Simulation summary

wurtzite ZnSe (space group P63mc), -3% biaxial strain in the (10-10) plane; HISS; calculated smallest direct gap: 2.983 eV; vs experiment: unstrained ZnSe (wurtzite, P63mc): band gap = 2.83 eV (300 K, direct)
AgNi2Ga (space group P4/mmm); PBEsol+DMFT; largest lasting moment of a d shell in the paramagnet: 0.059 μB; largest instantaneous moment of a d shell: 0.982 μB; mass enhancement of the quasiparticles: 1.398
Ge2Sc2Se5 (space group R3m); LDA (remark: doubtful: it includes the strain energy of another functional's geometry); energy of formation: -0.98 eV/atom
tetragonal Ni₄Ca₂SrBaSi₄ (space group I4mm, tetragonal); r2SCAN; density of states within about 0.4 eV of the Fermi level: 0.650 states/eV per atom; highest zone-centre vibration of the computed cell: 357.9 cm⁻¹; energy of mixing from BaCaNi2Si2 and SrCaNi2Si2 in the P4mm structure: -1.972 meV/atom
tetragonal HfBaN₂ (space group P4/nmm, tetragonal); HSE06; volume: 17.9 Å³/atom
monoclinic NbP₂ (space group C2/m, monoclinic); HSE06 (remark: without LO-TO splitting); top optical phonon: 462 cm-1
Ca4TeSBr2 (space group P2/m); HSE06; calculated band gap: 0.00 eV
monoclinic Sn₆S₂Se₃Te (space group P2/m, monoclinic); HSE06; calculated band gap: 0.00 eV
CdHg2ZnTe4 (space group P3m1); r2SCAN0; calculated smallest direct gap: 1.541 eV
monoclinic Cd₂K₂SPo₂ (space group C2/m, monoclinic); HSE06; highest zone-centre vibration of the computed cell: 309.4 cm⁻¹
ZnZr (space group P4/nmm); r2SCAN; resistivity from phonons at 300 K (in the basal plane): 25.53 μΩ cm; resistivity from phonons at 300 K (along c): 57.36 μΩ cm; electron-phonon coupling constant λ: 0.600; electrons' mean free path at 300 K: 5.006 nm
orthorhombic InMg₃Ni₂Rh₂ (space group Fmmm, orthorhombic), +3% biaxial strain in the (100) plane; r2SCAN (remark: without LO-TO splitting); top optical phonon: 316 cm-1
orthorhombic TaTiB₂ (space group Amm2, orthorhombic); HSE06; density of states within about 0.2 eV of the Fermi level: 0.297 states/eV per atom; mean Fermi velocity: 6.040 10⁵ m/s; shear modulus (Hill average): 221.6 GPa; Young's modulus (Hill average): 521.2 GPa; Poisson's ratio (Hill average): 0.176; longitudinal speed of sound in a polycrystal: 7.646 km/s
tetragonal K₂Fr₂OBrCl (space group I4mm, tetragonal); r2SCAN; mean electron mass: 0.36 m_e
tetragonal AlCuBaSi₂ (space group I4̄m2, tetragonal); SevenNet-l3i5 (machine-learned potential); shear modulus (Hill average): 27.07 GPa; Young's modulus (Hill average): 72.25 GPa; elastic constant C11: 102.4 GPa; elastic constant C12: 52.29 GPa; elastic constant C13: 60.40 GPa; elastic constant C33: 105.4 GPa
rhombohedral KNaH₂ (space group R3m, rhombohedral); r2SCAN; volume: 18.2 Å³/atom